DFT results

RPBE on rescaled r2SCAN geometries run on TiSi2 (Cmcm, no. 63), N bound to the Si vacancy, energetically preferred site on the Si sublattice (remark: not checked against measurements) finished: log10 of the vacancies per host atom needed to trap half of the N (100 °C) = -7.8, log10 of the vacancies per host atom needed to trap half of the N (400 °C) = -4.5, log10 of the vacancies per host atom needed to trap half of the N (800 °C) = -3.0